{"compound": "V₆GeAs", "space_group": "Pm3̄", "method": "DFT (r2SCAN)", "R(450 nm) [%]": 60, "R(550 nm) [%]": 61, "R(633 nm) [%]": 61, "R(650 nm) [%]": 60}
{"compound": "Y4SnSbN", "space_group": "Cmcm", "method": "r2SCAN+rVV10", "distance between the nearest yttrium and nitrogen atoms [Å]": 2.32, "distance between the nearest yttrium and tin atoms [Å]": 3.11, "distance between the nearest yttrium and antimony atoms [Å]": 3.13}